DFT results

1. In3Ga4P5As2 in Cm, F_i[0] center, relative to the pure elements, supercell of 42 atoms: DFT-LDA (remark: doubtful: it includes the strain energy of another functional's geometry) E_f -1.8 eV
2. Hf2Ru in P4/mmm: HSE06 hybrid DFT N(E) within ~0.2 eV of E_F 0.542 states/eV per atom
3. HfCuSi2(100) surface in P4/nmm, 3.7 Å thick: r2SCAN meta-GGA N(E) within ~0.2 eV of E_F 0.324 states/eV per atom
4. cubic pyrochlore Ca2Ta2O7, Zn_Ca center, 1 out of 8: SevenNet-l3i5 (machine-learned potential) ΔE_sub 3.8 eV
5. KTlPb2Br6 in R3, S_Br center (site 1 of 2), 1 out of 18: r2SCAN meta-GGA net spin magnetisation per cell 1 μB, highest spin moment of any atom 0.384 μB
6. TaNb5W in Cm: GGA-PBEsol cell volume per atom 17 Å³ per atom
7. HfAu5Zn4(110) surface in P4/mmm, 6.6 Å thick: GGA-PBEsol surface energy per unit area 1.2 J m-2
8. La5Sn3Br in P63/mcm, V_Sn[0] center, relative to the pure elements, supercell of 36 atoms: optPBE-vdW (remark: doubtful: it includes the strain energy of another functional's geometry) E_f 3.1 eV
9. ordered AlP0.4As0.6(100) surface in C2, 4.4 Å thick: vdW-DF-cx E_vac − E_CBM 4.8 eV
10. layered LiRhO2 in R-3m: vdW-DF2 calculated smallest valence-to-conduction band gap at the same k-point 1.615 eV
11. VTaNbC3(110) surface in I4mm, 8.7 Å thick: r2SCAN meta-GGA mean NN distance 2.072 Å, film thickness t from the outermost nuclear positions 6.686 Å, min. internuclear distance 1.945 Å
12. phi-AgIn2 in I4/mcm, Sr_In center, 1 out of 16: r2SCAN meta-GGA ΔE_sub -1.4 eV
13. Ba4ZnIn2 in I4/mmm: mBEEF N(E) within ~0.4 eV of E_F 0.903 states/eV per atom
14. SrPbCrReO6 in F-43m: GGA-PBEsol (remark: doubtful) calculated E_g 0.0 eV
15. Ca2Pd4CuAs3 in P-4m2: r2SCAN meta-GGA a-axis length 4.246 Å, unit-cell edge length c 10.22 Å
16. V3Co in Pm-3n, W_Co center, 1 out of 8: HSE06 hybrid DFT N(E) within ~0.4 eV of E_F 0.512 states/eV per atom
17. Rh3NiZn4 in P4/mmm: HSE06 hybrid DFT N(E) within ~0.4 eV of E_F 0.324 states/eV per atom
18. Ta2Sn3S2Se8 in P3m1: r2SCAN+D3(BJ) N(E) within ~0.4 eV of E_F 0.300 states/eV per atom
19. Pd4Fe3Pt5Co4Ni4 in I4mm: PET-OMat-S (machine-learned potential) K_0 182 GPa
20. Mn4SnSb3 in P-6m2, V_Mn[0] center (next to 2 Mn and 6 Sb), relative to the pure elements, supercell of 32 atoms: SevenNet-0 (machine-learned potential) E_f 0.3 eV
21. Sc5SbTe4 in I4/m: DFT-LDA (remark: doubtful: it includes the strain energy of another functional's geometry) E_f -1.2 eV/atom
22. Al3InGa2Te6 in Cm: r2SCAN meta-GGA N(E) within ~0.4 eV of E_F 0.334 states/eV per atom, ΔE_mix vs. C2/m In2GaTe3 and C2/m Al2GaTe3 0.575 meV atom⁻¹
23. TiPt6Ga in P4/mmm: GGA-PBEsol N(E) within ~0.4 eV of E_F 0.475 states/eV per atom
24. BaCaZn in P4/nmm: HSE06 hybrid DFT N(E) within ~0.2 eV of E_F 0.813 states/eV per atom